First-principles data

When antipolar orthorhombic (Pbca) ZrO2 doped with 12.5 cat.% La, charge-compensated by oxygen vacancies on 3.12% of the O sites (Zr28La4O62 SQS supercell, one configuration, matched to the polar phase's (001) plane at -2% biaxial strain, own lowest-energy orientation) is calculated with r2SCAN+rVV10, the mean Bader net atomic charge on lanthanum is 2.15 e, the mean Bader net atomic charge on zirconium is 2.67 e and the mean Bader net atomic charge on oxygen is -1.35 e.
When a defect pair of a substitutional F impurity at the O site and a H interstitial defect (F(O)–H(i)) in quartz (silica) [P3221, No. 154] (spin magnetic moments of 1 and 0 μB in charge states +1 and 0, respectively) is calculated with DFT-r2SCAN (remark: one charge is never the lowest (negative U)), the mass-weighted lattice relaxation ΔQ between the +1 and 0 charge states is 5.55 amu^½ Å and the maximum atomic displacement between charge states +1 and 0 is 0.72 angstrom.
When a Zn atom (bonded to 4 O; 3.34 Å from the defect) at an O vacancy holding one H (charge +1; as H on metal; the missing O was bonded to 2 Ga and 1 Zn; nearest metals Zn at 1.9 Å, Ga at 2.0 Å, Ga at 3.1 Å, Zn at 3.3 Å and Zn at 3.5 Å) in amorphous gallium zinc oxide with an atomic Ga:Zn ratio of 1:1 is calculated with LAK on r2SCAN geometries (remark: such values missed their lab check; a learned potential made the glass), the ⁶⁷Zn quadrupolar coupling constant C_Q is 26.0 MHz.
When a substitutional Sc impurity at the Ge site (Sc(Ge)) in quartz-type germanium dioxide is calculated with DFT-r2SCAN, the Bader charge of the Sc atom in charge state +3 is 2.12 e and the Bader charge of the Sc atom in charge state -1 is 2.09 e.